ordered ZnSe<sub>0.5</sub>Te<sub>0.5</sub> [R3m], (0001) in-plane biaxial strain of -2% by DFT-PBE → unit-cell parameter a 4.136 angstrom, lattice parameter c 20.90 angstrom, theoretical density 5.429 g cm⁻³, mean nearest-neighbour (NN) spacing 2.516 angstrom, shortest Te–neighbor distance in the first coordination shell 2.601 angstrom, distance from tellurium to the furthest atom in its first coordination sphere 2.668 angstrom
VSiC<sub>2</sub> [P6<sub>3</sub>mc] by PET-OMat-S (machine-learned potential) → lowest q = 0 optical phonon frequency ν<sub>opt</sub> (minus sign if imaginary) 100.3 cm⁻¹